DFT results

W₃Mo₃Nb₂Ta₄ (R3̄m), superlattice, 1/1 stacking / HISS / D(E) averaged from about 0.4 eV below to about 0.4 eV above E_F: 0.415 states/eV per atom
Sb₂S₂Te, two-dimensional crystal / LDA (VWN) / calculated minimum direct band gap: 1.173 eV
NbTaTi₂ (P2₁/m), superlattice, 2/2 stacking / HISS / D(E) averaged from about 0.4 eV below to about 0.4 eV above E_F: 0.937 states/eV per atom
antiperovskite Sr3SnO (Pm-3m) / MACE-MPA-0 (machine-learned potential) / volume: 27 Å³ per atom
Ta₂CSeTe, two-dimensional crystal, bilayer, parallel stacking, Te over Ta / rev-vdW-DF2 (remark: doubtful) / workfunction: 5.2 eV
CdAgNaS₂ (P3m1) / DFT-PBEsol / formation energy: -0.6 eV atom⁻¹
Mn₂C (I4/mcm) / DFT-r2SCAN (remark: doubtful: it includes the strain energy of another functional's geometry) / formation energy: 0.4 eV atom⁻¹
Ga₂ZnCo₄Fe (P4/mmm) / DFT-r2SCAN (remark: doubtful) / incompressibility: 168 GPa
ZnAsP (I2₁2₁2₁) / DFT-PBEsol / formation energy: -0.1 eV atom⁻¹
AgK₂F₅ (P4/mmm) / PET-MAD-S 1.6 (machine-learned potential) / volume: 18 Å³ per atom
Ni₃Fe₃C₂ (P312), superlattice, 2/2 stacking / DFT-PBEsol / volume: 10 Å³ per atom
SiGeS₄ (Pc), superlattice, 2/2 stacking / DFT-r2SCAN / G_H: 19.07 GPa / VRH Young's modulus: 46.34 GPa / ν_VRH: 0.215 / polycrystalline P-wave velocity: 4.384 km s⁻¹ / polycrystalline shear wave velocity: 2.642 km s⁻¹ / Debye temperature from elastic wave velocities: 305.0 K
ZrRb₂I₃Br₃ (R3m), superlattice, 1/1 stacking / PET-OMat-S (machine-learned potential) / maximum zone-centre phonon frequency ω_max of the modelled cell: 206.1 cm⁻¹
SnAg₄Sc (F4̄3m) / DFT-r2SCAN / calculated band gap: 0.0 eV
Cu₂NiCoNbTi (P3̄m1), superlattice, 2/2 stacking / DFT-r2SCAN / formation energy: 0.0 eV atom⁻¹
GaCo₃ (I4/mmm) / DFT (LDA) / D(E) averaged from about 0.4 eV below to about 0.4 eV above E_F: 1.465 states/eV per atom / electron spin polarization in an energy window around E_F: -48.82 % / maximum local spin moment: 1.394 μB
Ti3Mn3O (P31m), 1 + 1 superlattice / PBEsol+DMFT / max. long-lived d moment (PM state): 2.687 μB / instantaneous d-shell moment (maximum over sites): 3.132 μB
L21 AlCo₂Ta / PET-OMat-S (machine-learned potential) / formation energy: -0.5 eV atom⁻¹
Ir₆TiZr (R3̄m), superlattice, 2/2 stacking / DFT-PBEsol / volume: 15 Å³ per atom
SnNi₂Te₂, two-dimensional crystal, bilayer, 0° twist, Te atop Te / r²SCAN+D3(BJ) / lattice constant a: 3.813 Å / nearest-neighbor distance averaged over all atoms: 2.541 Å / thickness between the outermost atoms: 14.19 Å / distance between the centres of the two layers: 8.958 Å
In₂PdNiPt₂Y₂ (P3m1), superlattice, 2/2 stacking / DFT-r2SCAN / ρ: 10.19 g/cm^3 / nearest-neighbor distance averaged over all atoms: 2.777 Å / lattice constant a: 4.526 Å / cell length c: 17.68 Å / average bond length from Pd to its 11 closest atoms: 2.949 Å / average bond length from Ni to its 11 closest atoms: 2.887 Å
Hf2As (I4/mmm) / MS1 (remark: doubtful: it includes the strain energy of another functional's geometry) / formation energy: -0.8 eV atom⁻¹
Sr2CaNBi (P4/mmm) / SCAN (remark: doubtful: it includes the strain energy of another functional's geometry) / formation energy: -1.1 eV atom⁻¹
InRu₂Ta (Fm3̄m) / PET-OMat-S (machine-learned potential) / formation energy: -0.3 eV atom⁻¹
PbS₂ (Pnnm) / DFT-r2SCAN / volume: 28 Å³ per atom
CdMgTe₂ (C2/m) / DFT-HSE06 / calculated band gap: 0.0 eV
BiZn₂CdSb (P3m1), superlattice, 3/3 stacking / DFT-r2SCAN / D(E) averaged from about 0.4 eV below to about 0.4 eV above E_F: 0.266 states/eV per atom
MgYCuAs2 (P3m1) / vdW-DF2 / hole effective mass (harmonic mean over directions): 0.221 mₑ
wurtzite MgO / DFT-HSE06 / C44: 64.67 GPa / ν_VRH: 0.320 / polycrystalline P-wave velocity: 8.169 km s⁻¹ / polycrystalline shear wave velocity: 4.200 km s⁻¹ / Debye temperature from elastic wave velocities: 615.2 K [expt.: MgO (Fm-3m): Debye temperature = 945 K (300 K, from elastic constants); MgO (cubic, Fm-3m): Poisson's ratio = 0.18; MgO (periclase, Fm-3m): longitudinal speed of sound = 9.7 km/s (298 K, VRH aggregate from single-crystal moduli); MgO (rock salt, Fm-3m): transverse speed of sound = 6.039 km/s (293 K, Hill average of single-crystal constants, resonance)]
Zr₄C (Pm3̄m) / DFT-PBEsol / volume: 19 Å³ per atom
MnV₂Zr (P4/mmm) / DFT-r2SCAN / D(E) averaged from about 0.4 eV below to about 0.4 eV above E_F: 0.996 states/eV per atom
MgZnPN3 (Cm), 2 + 2 superlattice / DFT-PBEsol / volume: 11 Å³ per atom